DFT results

rhombohedral TiNiSi4 [R-3m, #166], uniaxial [11-20] strain of -0.75% / DFT-r2SCAN / min. optical phonon freq. at Γ (imag. as negative) 155.1 1/cm
Sr3V2O8 [R-3m], -1.5% biaxial strain in the (10-10) plane / DFT-r2SCAN / min. optical phonon freq. at Γ (imag. as negative) -70.17 1/cm / one-third of the trace of the high-frequency dielectric tensor 3.617 / n_avg (long-wavelength limit, mean over directions) 1.902
orthorhombic InB4N5 [Imm2, #44], at 3 GPa / DFT-r2SCAN / min. optical phonon freq. at Γ (imag. as negative) 161.5 1/cm / mean phonon thermal conductivity κph at a temperature of 300 K 63.33 W/(m·K) / direction-averaged lattice contribution to the thermal conductivity at 300 K with every element isotopically pure 67.03 W/(m·K)
Hg3Se2Cl2 [I213] / DFT-r2SCAN / min. optical phonon freq. at Γ (imag. as negative) 21.32 1/cm
orthorhombic V5Ga [Cmmm, #65] / DFT-r2SCAN / min. optical phonon freq. at Γ (imag. as negative) 135.2 1/cm
trigonal Li3ScBi2 [P-3m1, #164] / DFT-PBEsol / min. optical phonon freq. at Γ (imag. as negative) 70.09 1/cm
orthorhombic In3Al2P4Sb [Imm2, #44], uniaxial [100] strain of -1.6% / SevenNet-0 (machine-learned potential) / min. optical phonon freq. at Γ (imag. as negative) 42.47 1/cm
Cu2GeS2Te [Imm2], -1% uniaxial strain along [010] / SevenNet-l3i5 (machine-learned potential) / min. optical phonon freq. at Γ (imag. as negative) 63.65 1/cm